## AbC/AbC-stacked ZrSSe over ZrS2 (Se, Zr and S planes from the bottom up), sites lettered from the bottom, anions in capitals, strained to a common lattice
DFT-LDA results
remark: not checked against measurements
interlayer spacing d (between the facing atomic planes): 2.781 Å
potential step ΔV (upper minus lower vacuum): 41.7 mV
wavenumber of the rigid-layer shear mode: 23.1 cm^-1
rigid-layer LBM frequency: 44.2 cm^-1

## SiO2/GaN system (polar GaN orientations), N vacancy (charge +3; 1.3 Å into the GaN from the interface at the Ga face (0001) of GaN; nearest its centre are O at 0.2 Å, Ga at 1.8 Å and Ga at 2.0 Å) in a stack
PBEsol on HSE06 geometries results
remark: atoms' shifts narrowly missed their lab check; one small model of the interface; includes a wider rearrangement of the stack; atoms move off their sites
defect-induced N 1s core-level binding energy shift (initial-state approximation, single atom at 3.1 Å from the defect centre, lower-valued of 2 groups there): 1.10 eV
initial-state ΔBE(N 1s) due to the defect (single atom, higher ΔBE of 2 site types 3.1 Å from defect center): 1.87 eV
initial-state ΔBE(N 1s) due to the defect (single atom, 3rd highest ΔBE of 3 site types 3.2 Å from defect center): 0.89 eV
mean defect-induced initial-state ΔEB(N 1s) over 2 atoms 3.2 Å from the defect's centre (2nd highest of 3 groups there): 0.97 eV
initial-state N 1s binding-energy shift caused by the defect (mean over 2 atoms 3.2 Å from the defect's centre, the highest in value of 3 sorts there): 1.12 eV
initial-state O 1s binding energy shift due to the defect, for a single atom 3.2 Å from the defect centre: 1.36 eV